First-principles data

According to HSE06, KAcSeTe (R3m) has a calculated band gap of 2.77 eV.